Computed values

water interstitial (H2O or 2 OH) in a-InGaZnO4 (low density, 5.24 g cm⁻³), at a site beside a void where it rests at charge 0 as two hydroxyls, with O bonded to Zn at 1.99 Å, Zn at 2.04 Å, In at 2.25 Å, and O bonded to Zn at 2.02 Å, In at 2.18 Å, Fermi level at the conduction band minimum, against water vapour; DFT-r2SCAN (remark: a learned potential made the glass; not checked against measurements, and a related check on crystals missed; without dispersion; one site in one model); formation energy in charge state 0: -1.14 eV
adsorbed cyclo-CCCH2CH2CHCHCH2CH2 on the (0001) surface of ruthenium; optB88-vdW//rev-vdW-DF2 (remark: the same calculation in rev-vdW-DF2 missed its lab check); E_form using CH4 gas and H2 gas as references: 6.27 eV
CH3CH(CH3)NC(CH3)NC(CH2)CH3 adsorbed on Cu(111); rev-vdW-DF2 (remark: this method missed its lab check); formation energy E_f with respect to gaseous CH4, NH3 and H2: 6.91 eV
substitutional chlorine impurity (Cl_O) in amorphous In-Ga-Zn-O of composition In:Ga:Zn = 1:2:1, at an O site originally bonded to Ga at 1.86 Å, In at 2.06 Å, In at 2.16 Å, Fermi level at the conduction band minimum, against ½Cl2 and ½O2; DFT-HSE06 (remark: a learned potential made the glass; not checked against measurements; one site in one model; may include the glass's own relaxation); formation energy in charge state +1: 1.96 eV